Computed values

Compound & Symmetry & Case & Theory & Remark & Result \\
\hline
NaBiTeO6 & P312 & - & r²SCAN & - & formation enthalpy -1.18 eV atom⁻¹ \\
NH$_{4}$NO$_{2}$ & No. 44 & - & r²SCAN & - & ε$_{elec}$ from r2SCAN 2.02 \\
alpha-germanium monoselenide & No. 62 & - & vdW-DF-cx & - & net spin moment 0.00 μB/atom \\
2H-PbI2 & P-3m1 & temperature: 300, bands: hse06, carriers: electrons, doping: 19 & r2SCAN's bands fitted to HSE06's (with spin-orbit coupling) & - & energy gap E$_{g}$ of the band structure used, at the HSE06+SOC level 2.01 eV \\
Cs$_{3}$Ga$_{8}$Sn & No. 119 & - & GGA-PBEsol & - & minimum eigenvalue of the electron-phonon resistivity tensor ρ$_{e}$-ph at room temperature 126.22 μΩ-cm; resistivity anisotropy ρ$_{max}$/ρ$_{min}$ 1.15; phonon-limited electrical resistivity at 77 K from the Ziman formula 28.60 μΩ-cm; temperature coefficient of resistivity (TCR) due to electron-phonon scattering at room temperature 0.343 % per K; Drude transport lifetime τ$_{tr}$ at room temperature 4.8 fs; ħω_p (PBEsol) 2.77 eV \\
NaTi$_{2}$N$_{3}$ & No. 63 & - & r²SCAN & - & effective mass of electrons 0.20 mₑ \\
TbCrC2 & Pnma & - & r²SCAN & 4f moments left out & net spin moment 0.00 μB/atom \\
NaCa2Cu3Sb3 & Pmmn & - & r²SCAN & - & formation enthalpy -0.59 eV atom⁻¹ \\
LiInGeS$_{4}$ & No. 74 & - & r2SCAN+rVV10 & - & V/N 19.7 Å³/atom \\
La$_{5}$MgAl$_{2}$ & No. 38 & - & GGA-PBEsol & - & crystal density 5.67 g/cm3; total density of states (TDOS) at E$_{F}$ 1.09 per eV per atom \\
half-Heusler ScPtSb & F-43m & - & DD-r2SCANH with spin-orbit coupling & - & DD-r²SCANH E$_{g}$(min. direct) − E$_{g}$(fundamental) 0.40 eV \\
BaHSeI & No. 186 & - & r2SCAN+rVV10 & without LO-TO splitting & highest Γ-point phonon frequency 2419 cm^-1 \\